Computed values

m-HfO2, In(Hf)-N(O) associate, charge +1, spin 1/2, on the O site with 3 Hf at a mean 2.08 Å, about C1 symmetry, nucleus: Hf with 6 O at 2.05 to 2.24 Å and 1 N at 2.25 Å, 2.25 Å from the atom with the most spin by DD-PBE0 on HSE06 geometries => local spin population from Voronoi analysis -0.005 electrons
a parallel bilayer of H-WTe2 on GaS with its upper layer shifted 7/12 of the cell's long diagonal from AbbA AbA stacking, sites lettered from the bottom, anions in capitals, strained to a common lattice, AbbA BcB is at 1/3 by r²SCAN+rVV10 (remark: not checked against measurements) => energy relative to AbbA BcB stacking -1.50 meV per unit cell, d_int (distance between the layers' facing atomic planes) 3.456 Å, electrostatic potential difference (vacuum above minus vacuum below) 0.3 mV
the gas-phase ligand exchange HfF4 + SiCl4 → HfClF3 + SiCl3F by ωB97X-D3(BJ) => molar reaction entropy ΔrS at T = 298 K and p = 1 bar 22.7 J/(mol K), zero-point energy difference (products minus reactants) 1.3 kJ/mol
hexagonal SiC [P6_3mc], N_Si at the Si core of the basal-plane 90° Shockley partial dislocation, 4H polytype, Burgers vector 1/3⟨1-100⟩, line along ⟨11-20⟩, glide plane (0001), core structure: glide set, with the double-period reconstruction, one defect per 12.3 Å of line by HSE06 on r²SCAN geometries (remark: the same calculation in r2SCAN missed its lab check in Si) => dislocation binding energy with the Fermi level at the middle of the band gap, positive if attractive, defect charge +1 in the bulk and 0 at the dislocation core 3.10 eV, Eb to the dislocation (q = +1, Eb > 0 attractive) 2.72 eV, Eb to the dislocation (q = 0, Eb > 0 attractive) 3.36 eV, Eb to the dislocation (q = -1, Eb > 0 attractive) 3.60 eV
3C-GaP, S(P)-S(P) associate, charge +1, spin 1/2, about C2v symmetry, nucleus: Ga with 2 P at 2.39 to 2.40 Å and 2 S at 2.53 Å, with the most spin by HSE06 (remark: this charge is never the stable one) => local spin population from Voronoi analysis 0.322 electrons, s contribution to the site's PAW-sphere spin magnetisation 0.220 electrons, p-orbital spin population in the atom's PAW sphere 0.083 electrons, Nd↑ − Nd↓ in the atom's PAW sphere -0.001 electrons
diffusion of P in the plane of the coincidence interface of Ir(111) with Si-terminated 3C-SiC(111), 4:3 coincidence cell, rotation angle 30°, SiC strained by 1.9% and 1.9% by r2SCAN (remark: this method missed its lab check; an idealized interface) => excess energy of P on a substitutional site over the most favorable P configuration there 0.00 eV, ΔE(P_Ir–V_Ir) vs. the lowest-energy P configuration there 0.86 eV, ΔE_int for P (interstitial or interstitialcy, relative to the most stable P state there) 1.71 eV
amorphous indium-gallium oxide (2:1 In:Ga), In atom (bonded to 5 O and 1 H; to 6 O without the defect; 2.33 Å from the defect) at an O vacancy holding one H (charge +1; as H on metal; the missing O was bonded to 4 In; nearest metals In at 2.2 Å, In at 2.2 Å, In at 2.4 Å, In at 2.6 Å and In at 3.6 Å) by HSE06 on r²SCAN geometries (remark: such values missed their lab check, which had only other elements; a learned potential made the glass) => ¹¹⁵In quadrupolar coupling constant C_Q -440 MHz
a single Al adatom on graphene under 1.5% of biaxial tension by r²SCAN+rVV10 => d_min(adatom–C) at the lowest-energy adsorption site 2.54 Å, height above the topmost atom of the clean surface at the most stable adsorption site 2.07 Å, Bader charge at the most stable site 0.84 e, magnitude of the adatom's Hirshfeld magnetic moment (spin only) at the lowest-energy site 0.00 μB
reaction HfH(cyclo[CCHCHCHCH])(NH)* → Hf(cyclo[CCHCHCHCH])(NH)* + H* on Hf/N-terminated HfN(100) by harmonic transition-state theory on rev-vdW-DF2 (remark: this method missed its lab check on barriers) => log10(kf/s⁻¹) at 200 °C -0.2, log10(kf/s⁻¹) at 300 °C 2.2, log10(kf/s⁻¹) at 400 °C 3.9, log10 of the backward rate constant in site⁻¹ s⁻¹ at 300 °C and unit coverages 9.8
O_i near the interfaces of the HfO2/SiO2/Si(110) stack, 1.6 Å into the amorphous HfO2 from interface 3, the second interface of SiO2 with HfO2, bonded to 2 Hf + 1 O at charge 0, bonded to 3 Hf at charge -2 by r2SCAN (remark: one site in one model; shallow levels aren't counted; the defect moves or rebonds away from this site) => q for all EF within the Si band gap -2 e
bixbyite In2O3, Ga(In)-Mo(In) associate, charge +2, spin 1/2, on the In site with 6 O at a mean 2.19 Å and the In site with 6 O at a mean 2.19 Å, about C1 symmetry, nucleus: O with 1 Mo at 1.95 Å and 3 In at 2.29 to 2.32 Å, 1.95 Å from the atom with the most spin by r²SCAN on HSE06 geometries => ¹⁷O quadrupole coupling constant 2.37 MHz, local spin population from Voronoi analysis 0.051 electrons
adsorbate-free InP(110), band of the Hf-P stretch of P bonded to Hf and three In (mixed with the symmetric Hf-Cl stretch of Cl bonded to Hf and In; motion of the slab's own bonds; one mode per cell) at the reacting site after the step HfCl4 → HfCl3* + Cl*, lateral cell size 1.5 nm² by PBEsol (remark: the product may have lower forms) => average bond length for the stretching mode 2.480 Å
cubic Ga3AlP4 [P-43m], Ca(Al), chemically ordered alloy by DD-RSH-CAM => shortest Ca–P separation, defect charge 0 2.66 Å, distance of the Ca atom from the lattice site, charge 0 0.35 Å, shortest Ca–P separation, defect charge -1 2.64 Å, distance of the Ca atom from the lattice site, charge -1 0.04 Å
reaction cyclo[C(CH3)CH2CH2CHCH]* → MeCpH* + H* on Si-terminated ZrSi2(021) (axes c < a < b), MeCpH: 1-methylcyclopentadiene by RPBE//rev-vdW-DF2 => barrier height from the adsorbed reactant to the transition state 1.37 eV
Nb (110) surface, no adsorbates, etch step CH3F(g) → CH3 (on 3 Nb) + F (on 3 Nb) (CH3F breaking its C-F bond), lateral cell area of 1.23 nm² by rev-vdW-DF2//r²SCAN+rVV10 (remark: not checked against measurements) => adsorption energy before reaction (negative if bound) -0.31 eV, reaction energy relative to the separated reactants -3.34 eV
cubic HfC [Fm-3m], Fe impurity, element-rich limits at μi = μi(pure element) or where a vacancy formation energy reaches zero, other compounds neglected by r2SCAN (remark: not checked against measurements) => equilibrium activation energy for diffusion by the interstitial mechanism, relative to its most stable site (Hf-rich limit) 3.14 eV, equilibrium activation energy for diffusion by the interstitial mechanism, relative to its most stable site (C-rich limit) 4.59 eV
gaseous Zn(SiH3), name: (silyl)zinc by binary-encounter-Bethe (BEB) theory on G0W0 levels//ωB97X-D3(BJ) (remark: not checked against measurements) => Maxwellian electron-impact ionization rate coefficient at Te = 2 eV 7.9e-16 m³/s, Maxwellian electron-impact ionization rate coefficient at Te = 3 eV 4.2e-15 m³/s, Maxwellian electron-impact ionization rate coefficient at Te = 5 eV 2e-14 m³/s, Maxwellian electron-impact ionization rate coefficient at Te = 10 eV 7.9e-14 m³/s
polar orthorhombic (Pca21) HfO2 with Sc on 6.25% of the cation sites and compensating vacancies on 1.56% of the O sites, clamped to the polar phase's (001) plane at -2% biaxial strain, in its own lowest orientation, one quasi-random Hf30Sc2O63 cell by PBEsol (remark: not checked against measurements) => smallest of the three pseudocubic lattice parameters 4.917 Å, median of the three pseudocubic lattice parameters 5.117 Å, long-axis lattice parameter of the pseudocubic cell 5.244 Å
F diffusion along the coincidence interface of Rh(111) with Al-terminated α-Al2O3(0001), 3:1 coincidence cell, rotation angle 30°, Al2O3 strained by -2.2% and -2.2% by PBEsol (remark: the same calculation in r2SCAN missed its lab check; an idealized interface; the cell's two interfaces act on each other across the thin layer) => diffusion activation energy along [-101], including any defect formation 2.17 eV, diffusion activation energy along [1-21], including any defect formation 2.17 eV
amorphous oxide with a metal composition of In:Ga:Zn = 1:1:2, O atom (neighbours Zn at 1.90 Å (which has 4 O), Zn at 1.92 Å (4 O), Zn at 1.97 Å (4 O), Zn at 2.05 Å (4 O)), no defects, quench #5, broadening = 1 eV, energy calibrated to expt. ZnO peak by r²SCAN with half a core hole (remark: such values missed their lab check; a learned potential made the glass) => O K-edge absorption threshold (taken at a cross-section of 0.25 Mb) 532.24 eV, absorption-weighted mean photon energy ⟨E⟩ at the O K edge from 528 to 548 eV 539.14 eV, E_peak (O K-edge XAS, peak 1 of 4) 534.5 eV, O K-edge absorption peak energy (2nd of 4 peaks) 536.5 eV, oxygen K-edge NEXAFS peak position (3rd peak out of 4) 541.5 eV, O K-edge XAS peak position (4th of 4 peaks) 545.2 eV
reaction Cu(dmap)2(g) + [AlI3]2(g) + 3 H2(g) → CuAl2(s) + Hdmap(g) + CH3N(CH3)CH2C(CH3)O(g) + 6 HI(g), Hdmap: 1-dimethylamino-2-propanol, dmap: 1-dimethylamino-2-propoxide by ωB97M-V with measured sublimation enthalpies and rev-vdW-DF2's formation energy of the solid (remark: this method missed its lab check) => ΔHr at 298 K 5.72 eV
nitrided SiO2/4H-SiC(11-20), Si atom (bonded to 1 H at 1.79 Å and 3 C at 1.83 to 1.86 Å; bonded to the added H; 3.9 Å into the 4H-SiC from the interface) at interstitial H (charge +1; 3.3 Å into the 4H-SiC from the interface) in a stack by HSE06 ΔSCF (remark: atoms' shifts narrowly missed their lab check; one small model of the interface; the frozen core made Si's shifts 12% too large in test molecules) => Si 2p core-level shift (CLS) referenced to the same atom in the defect-free cell 1.16 eV
the gas-phase ligand exchange SiHCl3 + In(CH3)3 → SiHCl2CH3 + In(CH3)2Cl by PW6B95-D3(BJ)//ωB97X-D3(BJ) (remark: not checked against measurements) => ΔH_rxn at 298 K -85.4 kJ/mol
α-cristobalite SiO2(101) slab with 4.9 single Si–OH groups per square nanometer of surface, reaction Ga-O-H* + SiCl4 → Ga-O-SiCl3* + HCl (next cycle's ligand exchange; following O-H* + GaMe3 → O-GaMe2* + CH4 and then O-GaMe2* + H2O → O-GaMe(OH)* + CH4 and then O-GaMe(OH)* + H2O → O-Ga(OH)2* + CH4; the grafted Ga is bonded to one O and one OH of the surface), periodic cell with a 1.63 nm² cross section by r²SCAN+rVV10 (remark: the saddle covers only part of the step; the starting surface has a lower form) => change in outward electric dipole moment per cell on forming the activated complex from the unreacted surface -0.41 e Å
F interstitial at the coincidence-site interface between Si-terminated NiSi2(111) and Ta-terminated WC-type TaN(0001), area per solute 0.88 nm², supercell with 7:12 surface cells, rotation angle 10.9°, in-plane strains in TaN of -1% and -1% by RPBE (remark: the same calculation in r2SCAN missed its lab check; an idealized interface, with no sites tried inside the TaN; the conductor would break within itself first) => Δ(2γ_int) per solute atom in the Rice-Wang model, solute on the NiSi2 fracture surface (negative = embrittling) -2.24 eV
ligand exchange [Ge(H2O)4]²⁺ + C2H3O2⁻ ⇄ [Ge(C2H4O2)(OH)(H2O)]⁺ + 2 H2O in aqueous medium, ligand, in any protonation state: acetate by r²SCAN-D4/SMD//B3LYP-D4 with no outer waters (remark: the same calculation in ωB97M-V/SMD missed its lab check; the method's mean absolute error on like measurements is 10.1 log units) => log10 of the complex formation constant at 25 °C 18.2
GaMe3 adsorbed on GaAs(100)-(2×2), ending in As-S pairs, coverage 0.78 per nm², reacted: split into GaC2H6 (on As and S) and CH3 (on As), 1 Ga-C bond opened by HSE06-D3//r²SCAN+rVV10 (remark: not checked against measurements; other products may be lower) => reactive adsorption energy from the gas (negative if exothermic) -2.38 eV
HCHO adsorbed on Mo(110) precovered with 1.1 PhMe per nm², simulation cell of 1.75 nm² in the surface plane by optB88-vdW//rev-vdW-DF2 (remark: the same calculation in rev-vdW-DF2 missed its lab check on clean surfaces) => adsorption energy ΔE_ads (exothermic negative) -2.35 eV
bare (101) surface of anatase TiO2, ordered monolayer of the thiol C6H5F9S (R-SH → RS* + H*, R = 1H,1H,2H,2H-perfluorohexyl, H* on a surface anion), molecular coverage 2.07 nm⁻², 2 per periodic cell by BEEF-vdW on rev-vdW-DF2 geometries (remark: not checked against measurements; protons moved, so the layer isn't quite the equation's product) => reaction energy per molecule relative to the uncoated surface and gas-phase molecules (negative = favorable) -1.02 eV
H interstitial in an amorphous In-Ge mixed oxide (In:Ge = 5:1 by moles of metal), S6 (155-atom structural model) by HISS (remark: a learned potential made the glass; not checked against measurements) => +1/-1 charge-state transition level measured downward from the CBM (each charge at its preferred site, non-hydride configurations excluded at -1) -0.88 eV, (+1/-1) charge transition level below the conduction band minimum, between the most stable site of each charge state -0.85 eV
hexagonal La2O3, Al(La)-Va(O) associate, charge +1, spin 1/2, on the O site with 6 La at a mean 2.73 Å, about Cs symmetry, nucleus: Al with 4 O at 1.80 to 1.81 Å, part of the defect, 6.01 Å from the atom with the most spin by r²SCAN on HSE06 geometries (remark: the isotropic part lacks core polarization) => isotropic hyperfine parameter a for ²⁷Al -1.59 MHz, b(²⁷Al) = (A∥ − A_iso)/2 0.29 MHz
wurtzite GaN with Zn on 8.33% of the cation sites and Si on 8.33% of the cation sites, (0001) film at -2% biaxial strain, one quasi-random Ga40Zn4Si4N48 cell, lowest unconstrained path found for polarization reversal in 48 formula units by HSE06 on r²SCAN+rVV10 geometries => computed band-gap energy (at the transition state) 3.0 eV